Simulation summary

Sc4CS3 (space group I4/mmm) by PBEsol => density of electronic states g(E) within roughly 0.4 eV on either side of the Fermi level 0.330 states/eV per atom, arithmetic mean of the Voigt and Reuss shear moduli 81.08 GPa, Young's modulus (Voigt–Reuss–Hill average) 197.1 GPa, elastic stiffness c11 286.6 GPa, elastic stiffness c12 35.80 GPa, elastic stiffness c13 38.56 GPa
Zr₃TaSe₈, P dopant on a Se site (P_Se) (site 4 of 4) in a sheet, P doping level: 4.17% by PBEsol => density of electronic states g(E) within roughly 0.4 eV on either side of the Fermi level 0.285 states/eV per atom